## clean Ge(111)-(2×2) adatom reconstruction, neutral Se atom on Ge's site, periodic surface cell, 1.66 nm²
HSE06-D3(BJ)//r2SCAN+rVV10 results
remark: r2SCAN+rVV10 missed its lab check
segregation energy from the sixth atomic layer to the top atomic layer (a threefold site) (negative if favourable): -2.14 eV
segregation energy from the sixth atomic layer to the third atomic layer (negative if favourable): -1.16 eV